First-principles data

bixbyite indium oxide, Y_{In}, net charge +1, electron spin 1/2, host In site with 6 bonds to O averaging 2.19 Å, symmetry close to C2 by DD-PBE0 on HSE06 geometries → net spin on all the In atoms -0.04 electrons, net spin on all the O atoms 1.04 electrons, net spin on all the Y atoms 0.00 electrons